Calculated properties

a mean-field microkinetic model on optB88-vdW//rev-vdW-DF2 (worse than guessing on published processes) gives thermal ALD of CuAl2 on Al/Cu-terminated θ-CuAl2(101) from [Cu(Me-amd)]2, then Al(CH3)2Cl, then H2 (doses: 10 Pa for 2 s then 100 Pa for 10 s then 100 Pa for 10 s, with 5 s purges, Me-amd: N,N'-dimethylacetamidinate) (remark: this model missed its lab check; growth from the precursor alone may be false; the precursor already loosens a ligand as it lands; the model has no sink for the precursor's carbon, so any that stays limits growth; saturation is unsure, as dense layers rebuild the surface; self-limited growth, off the film's composition, with solid C favoured; growth that counts as self-limited may still rise with the dose; the cycles swing, perhaps falsely, and their mean is taken) a net growth per cycle (GPC) of Al at 300 °C of 0.049 atoms/nm² and a net growth per cycle (GPC) of Cu at 300 °C of 0.69 atoms/nm².

a mean-field microkinetic model on optB88-vdW//rev-vdW-DF2 (worse than guessing on published processes) predicts that thermal ALD of NiAl on Al-terminated NiAl(100) using Ni(allyl)Cp followed by AlH(CH₃)₂ (doses: 10 Pa for 2 s then 100 Pa for 10 s, with 5 s purges) (remark: this model missed its lab check; growth from the precursor alone may be false; the precursor already loosens a ligand as it lands; the model has no sink for the precursor's carbon, so any that stays limits growth; saturation is unsure, as dense layers rebuild the surface; the cycles deposit an excess of the co-reactant's metal, off the film's composition, with solid C favoured; the co-reactant alone keeps depositing its own metal; not yet steady) has a net growth per cycle (GPC) of Al at 200 °C of 2300 atoms/nm² and a net growth per cycle (GPC) of Ni at 200 °C of 2.4 atoms/nm².

a mean-field microkinetic model on RPBE//rev-vdW-DF2 (worse than guessing on published processes) predicts that thermal ALD of ZrAl3 on Al-terminated D023-ZrAl3(110) from ZrBr4, then Al(N(CH3)2)3, then H2 (doses: 10 Pa for 2 s then 100 Pa for 10 s then 100 Pa for 10 s, with 5 s purges) (remark: this model missed its lab check; saturation is unsure, as dense layers rebuild the surface; the cycles deposit an excess of the co-reactant's metal, off the film's composition; the amount may depend on the film's assumed reach; the co-reactant alone keeps depositing its own metal) has a net growth per cycle (GPC) of Al at 400 °C of 1300 atoms/nm² and a net growth per cycle (GPC) of Zr at 400 °C of 5.7 atoms/nm².

a mean-field microkinetic model on optB88-vdW//rev-vdW-DF2 (worse than guessing on published processes) gives Ni(CO)₄/AlH(CH₃)₂ thermal ALD of Ni₂Al₃ (Ni(CO)₄ dosed first) on Al-terminated Ni₂Al₃(101̄1) (doses: 10 Pa for 2 s then 100 Pa for 10 s, with 5 s purges) (remark: this model missed its lab check; growth from the precursor alone may be false; the model has no sink for the precursor's carbon, so any that stays limits growth; the cycles deposit an excess of the co-reactant's metal, with solid C favoured; the co-reactant alone keeps depositing its own metal) a net growth per cycle (GPC) of Al at 400 °C of 790 atoms/nm² and a net growth per cycle (GPC) of Ni at 400 °C of 0.023 atoms/nm².